Computed values

Q: What does r2SCAN give for the (11-20) surface plane of CaAu2AgAl2 [P-3m1, trigonal] (4.4 Å thick layer)?
A: The vacuum work function is 4.07 eV.

Task: estimate the r2SCAN+rVV10+SOC result for the (010) surface plane of Ti3Ru [Cmcm, orthorhombic] (13.3 Å thick layer).
Answer: vacuum work function 4.27 eV

Task: estimate the LDA result for the (100) surface plane of ordered Ga0.5Al0.5As [Imm2, orthorhombic] (5.6 Å thick layer).
Answer: vacuum work function 5.00 eV

Q: What does r2SCAN+D3(BJ)-ATM give for the (100) surface plane of BaRu2O6 [Pbam, orthorhombic] (9.0 Å thick layer)?
A: The vacuum work function is 4.85 eV.

Q: What does mTASK give for a (10-10) film of MgIr2Sn2 (about 12 Å thick (on the ordered crystal's own axes))?
A: The vacuum work function is 4.22 eV.

Task: estimate the HSE06 result for a (001)-oriented film of SrNi2In2 (≈10-Å-thick layer with the outermost In substituted by Al, indices in the ordered crystal's lattice basis).
Answer: vacuum work function 3.99 eV

Q: What does r2SCAN give for Cl substituting for Se (site 1 of 3) in a sheet of In6TeS2Se3 (16.7% Cl) (remark: doubtful)?
A: The vacuum work function is 3.88 eV.

Task: estimate the HSE06 result for the (10-10) surface of TiTa2Mo6 [P-31m] (13.3 Å film).
Answer: vacuum work function 4.62 eV

Task: estimate the rev-vdW-DF2 result for the (10-10) surface plane of Mg3Y3AuCu2 [P-62m, hexagonal] (19.2 Å thick layer).
Answer: vacuum work function 3.21 eV

Task: estimate the HSE06 result for a (110) film of ZrPtZnIn (about 9 Å thick, with Sn for the outermost In) (remark: doubtful: this k-mesh is coarse for a metal).
Answer: vacuum work function 4.17 eV

Q: What does rev-vdW-DF2 give for a (110)-oriented film of Y2CuGa (around 7 angstroms thick, outermost gallium swapped out for gold)?
A: The vacuum work function is 3.60 eV.

Task: estimate the AM05 result for the (11-20) surface plane of Sn3P4 [R-3m, rhombohedral] (6.1 Å thick layer).
Answer: vacuum work function 4.26 eV

Q: What does PBEsol give for the (001) surface of YCu4 [I4/mmm] (4.4 Å film)?
A: The vacuum work function is 3.38 eV.

Task: estimate the HSE06 result for the (001) surface of CaIr4Si2 [P42/mnm] (7.6 Å film).
Answer: vacuum work function 4.62 eV

Task: estimate the vdW-DF3-opt1 result for the (101) surface plane of Ti4Ru5Sn [P4/mmm, tetragonal] (9.0 Å thick layer).
Answer: vacuum work function 3.96 eV

Q: What does HSE06 give for the (110) surface plane of RhCo [I4_1/amd, tetragonal] (7.7 Å thick layer)?
A: The vacuum work function is 4.41 eV.

Task: estimate the r2SCAN result for the (001) surface plane of Ti2NbIn [Cmcm, orthorhombic] (4.7 Å thick layer) (remark: doubtful: the cells may differ in a second way, such as a distortion that only some of them made, so their differences needn't come from the stated change).
Answer: vacuum work function 4.40 eV

Task: estimate the r2SCAN+SOC result for the (101) surface plane of Sc2Rh4Pt2B [I4/mmm, tetragonal] (18.4 Å thick layer).
Answer: vacuum work function 4.86 eV

Task: estimate the HSE06 result for the (101) surface plane of Mg2Pd [I4/mcm, tetragonal] (10.5 Å thick layer).
Answer: vacuum work function 3.78 eV

Task: estimate the WC result for the (11-20) surface plane of SrLaZn2Si2 [P-3m1, trigonal] (8.4 Å thick layer).
Answer: vacuum work function 2.97 eV

Q: What does HSE06 give for the (001) surface of LaZn2In [Pmma] (15.3 Å film)?
A: The vacuum work function is 3.53 eV.

Q: What does GAM give for the (11-20) surface of Y2PTe [R-3m] (6.1 Å film)?
A: The vacuum work function is 3.29 eV.

Q: What does PBEsol give for the (110) surface of HfZr3N4 [P4/mmm] (11.4 Å film)?
A: The vacuum work function is 2.32 eV.

Q: What does r2SCAN give for the (110) surface of Mg3Pd2In [P4/mmm] (8.7 Å film)?
A: The vacuum work function is 4.04 eV.

Q: What does r2SCAN give for a (110)-oriented film of ScHfZn2 (thickness ≈ 9 Å)?
A: The vacuum work function is 4.08 eV.

Q: What does PBEsol give for the (110) surface plane of Co2Pt [I4/mmm, tetragonal] (3.7 Å thick layer)?
A: The vacuum work function is 5.17 eV.

Q: What does PBEsol give for the (001) surface plane of Sc3Au2Ga4 [C2/m, monoclinic] (21.9 Å thick layer)?
A: The vacuum work function is 4.13 eV.

Q: What does HSE06 give for the (100) surface plane of PdZn3 [I4/mmm, tetragonal] (5.5 Å thick layer)?
A: The vacuum work function is 4.28 eV.

Task: estimate the r2SCAN+rVV10 result for the (100) surface plane of Fe5Pd7 [C2/m, monoclinic] (6.6 Å thick layer).
Answer: vacuum work function 4.48 eV

Task: estimate the PBEsol result for the (110) surface of V2CrMn [Fm-3m] (8.1 Å film).
Answer: vacuum work function 4.85 eV

Task: estimate the r2SCAN result for the (001) surface plane of Ta4TiC5 [Immm, orthorhombic] (7.8 Å thick layer).
Answer: vacuum work function 4.00 eV

Task: estimate the PBEsol result for the (110) surface plane of ScAgCuIn [F-43m, cubic] (11.5 Å thick layer).
Answer: vacuum work function 4.18 eV